Simulation summary

a-InGaZnO4 (low density, 5.53 g/cc), Zn atom (bonded to 3 O; to 4 O without the defect; 2.94 Å from the defect) at interstitial H (charge -1; as a hydroxyl; nearest metals Ga at 2.3 Å, Zn at 2.6 Å, In at 2.8 Å, In at 2.8 Å and Zn at 2.9 Å)
functional: LAK on r2SCAN geometries
remark: such values missed their lab check; a learned potential made the glass; it may ionize in a larger cell; metals trap two of the electrons, and in HSE06 such forms are almost never as stable as charge +1; includes a lasting rearrangement of the glass
⁶⁷Zn NMR quadrupolar coupling parameter C_Q: 59.5 MHz